DFT results

HSE06-D3(BJ) run on a-SiO₂ surface at a coverage of 4.1 OH/nm², band of the O-H stretch of weakly hydrogen-bonded OH bonded to Hf and Si (one mode per cell) at the reacting site before the step (O)2HfCl2* + H2O → (O)2HfCl(OH)* + HCl (earlier: HfCl4 binds at O-H and loses Cl as HCl, then the grafted group loses Cl as HCl to another O-H), in-plane cell area of 1.5 nm² (remark: one small patch, and a learned potential made the glass) finished: bond length averaged over the stretching bonds = 0.967 Å